Calculated properties

Crystal, Space group, Case, Functional, Remark, Result
zinc-blende boron nitride, -, "Hf_B, N_defect = 1e20 cm^-3, charge state +1, free-carrier scattering omitted", r²SCAN + T-matrix and Boltzmann transport, this method missed its lab check on dopants that give free carriers; the defect's scattering is probably a little low, reduction of the lattice thermal conductivity at 300 K 69 %; added thermal resistivity at 300 K 2.8 m K/kW
"otherwise adsorbate-free Si0.75Ge0.25(001) 2×1 surface, epitaxially strained to Si (−1.0%)", -, "reaction Cl* + H* → HCl(g) (recombinative desorption) at the two atoms of one dimer (Si-Cl and Si-H), lateral cell area of 2.36 nm²", HSE06-D3(BJ)//r²SCAN+rVV10, not checked against measurements; one random arrangement of the alloy, reaction energy (to the separated products) 2.78 eV
trifluoroacetylacetone (enol) adsorbed on α-cristobalite SiO2(101) with 2.4 OSiMe3 and 2.4 OH per nm², -, "molecular adsorption, coverage 0.61 nm⁻²", r²SCAN+rVV10, "not checked against measurements; distant slab atoms move, so it may depend on the cell's size; one of several forms of this termination; at best metastable, as a reacted form is lower in r2SCAN+rVV10", adsorption energy (negative if bound) -0.74 eV
gaseous RhOF2, -, name: difluorooxorhodium, ωB97M-V//ωB97X-D3(BJ), -, electronic energy of the quartet relative to the doublet 0.54 eV
Co(CH2CHCH2)(CO)3(ads) → Co(CH2CHCH2)(CO)2(ads) + CO(ads) on CoSi2(111) with Si termination, -, -, harmonic transition-state theory on optB88-vdW//rev-vdW-DF2, the same calculation in rev-vdW-DF2 missed its lab check on barriers, "log10 of the backward rate constant in s⁻¹ (300 °C, per site at unit coverages) -3.0; log10 of the reaction probability per collision from the gas (300 °C) -4.2"
subsurface interstitial F under the Al/Ir-terminated IrAl(110) surface, -, "2.0 F atoms/nm², most stable site up to 2.15 Å deep", rev-vdW-DF2, "this method missed its lab check on pure metals; a whole plane shifted sideways, so it may depend on the slab's size", "absorption energy (F taken from gaseous HF minus ½ H2, negative if exothermic) 3.81 eV"
RuAl, Pm-3m, "in shear on (110) along [1-10], other stresses relaxed", RPBE, -, true shear stress (at 1.4% shear strain) 1.10 GPa; true shear stress (at 3.5% shear strain) 2.77 GPa; true shear stress (at 7% shear strain) 5.57 GPa; true shear stress (at 10.5% shear strain) 8.41 GPa; true shear stress (at 14% shear strain) 11.2 GPa; true shear stress (at 17.5% shear strain) 13.7 GPa
the gas-phase dissociation NbOBr⁺ → NbBr + O⁺, -, -, ωB97M-V//ωB97X-D3(BJ), not checked against measurements, dissociation energy at 0 K 13.36 eV
orthorhombic HfSi (hafnium monosilicide), Pnma, "Hf_Si antisite paired with an Si interstitial, energetically most favorable configuration among those sampled", RPBE + dilute-defect thermodynamics with r²SCAN vibrations, not checked against measurements, log10 of the equilibrium concentration per lattice site at 400 °C (stoichiometric crystal) -51.1; log10 of the equilibrium concentration per lattice site at 400 °C (0.2 at.% excess Hf) -39.1; log10 of the equilibrium concentration per lattice site at 400 °C (0.2 at.% excess Si) -59.6
vacuum-separated HfO2 (111) slab containing 5 cation layers and constructed from the monoclinic structure (space group P21/c), -, "HCl adsorbed on both faces, 3 per 49 Å² on each", r²SCAN+rVV10, not checked against measurements; sensitive to the arrangement of H, mean bond length of Cl bound to 1 cation (at the face with the higher vacuum level) 2.53 Å; mean Bader charge of Cl bound to 1 cation (at the face with the higher vacuum level) -0.69 e; mean bond length of Cl bound to 2 cations (at the face with the higher vacuum level) 2.57 Å; mean Bader charge of Cl bound to 2 cations (at the face with the higher vacuum level) -0.65 e; mean bond length of O bound to 3 cations (at the face with the higher vacuum level) 2.10 Å; mean Bader charge of O bound to 3 cations (at the face with the higher vacuum level) -1.30 e
unpassivated silicon (100) in the p(2×2) tilted-dimer structure, -, "Cl atom (in Cl5Si2; bonded to Si; Cl-Si 2.09 Å) of reacted Si2Cl6 (split into Cl5Si2 (on Si) and Cl (on Si)), 0.85 nm⁻² coverage", PBEsol ΔSCF on r²SCAN+rVV10 geometries, not checked against measurements; other products may be lower, core-level Cl 2p3/2 binding-energy shift (relative to Cl bonded to Si in gaseous Si2Cl6) -1.35 eV
the reaction CH3C* → CH2C* + H* on Si-terminated NiSi2(111), -, -, rev-vdW-DF2, not checked against measurements, reaction energy (each species adsorbed separately) -0.01 eV
MoO2F* on Mo(321), -, -, rev-vdW-DF2, -, shortest bond from adsorbate Mo to surface Mo 2.52 Å; shortest bond from adsorbate O to surface Mo 2.01 Å; Mo-F bond length within the adsorbate 1.92 Å; longest Mo-O bond length within the adsorbate 2.10 Å
pristine TiN(100), -, "ordered monolayer of the thiol C12H10S (R-SH → RS* + ½ H2, R = biphenyl-4-yl), packing density 4.48 molecules/nm², 2 per supercell", rev-vdW-DF2, not checked against measurements, "reaction energy per molecule (from the uncoated surface and the gas, negative if favourable) -1.68 eV; reaction energy per area (from the uncoated surface and the gas, negative if favourable) -7.5 eV/nm²; work function of the uncoated surface 3.19 eV"
"aqueous Ge(OGeH3)(OH)2-OGeH3 + H2O2 reaction (Ge–O cleaved, etchant O–O bond preserved, GeO2 cluster model)", -, "3 additional explicit water molecules, 1 M etchant, associative mechanism", LC-ωPBE-D3(BJ)/SMD//B3LYP-D4, this method missed its lab check; the change with temperature is unreliable; a lower path may exist, "log10 of the Eyring rate per bond in s⁻¹ (80 °C, 1 mol/L of etchant) -0.7"
bare non-crystalline InGaZnO4, -, "Cl atom (bonded to Si, and to In of the surface) of intact adsorbed Si2Cl6, 0.86 nm⁻² coverage", HSE06 ΔSCF on r²SCAN+rVV10 geometries, "its lab check passed, but had no case like this; one small patch, and a learned potential made the glass; at best metastable, as a reacted form is lower", "core-level Cl 2p3/2 binding energy (from the vacuum level of the adsorbate-free surface, calibrated to one measured line) 205.87 eV"